Simulation summary

When V_O–N complex near the a-SiO2/a-InGaZnO4 interface (2.2 Å into the amorphous InGaZnO4 from interface 2) is calculated with HSE06 (remark: one site in one model; the defect moves or rebonds away from this site; this method missed its lab check), the 14N isotropic hyperfine interaction at the main spin-bearing atom, charge state +3 is 21.8 MHz.
We ran HSE06 on Ga vacancy near the pseudomorphic Al0.5Ga0.5N/GaN(0001) interface (1.0 Å into the Al0.5Ga0.5N from interface 2, the N face, (000-1), of GaN against Al0.5Ga0.5N, at a site bonded to 4 N) (remark: one site in one model; the defect moves or rebonds away from this site; this method missed its lab check) and found that its 14N isotropic hyperfine interaction at the main spin-bearing atom, charge state +4 is 28.3 MHz.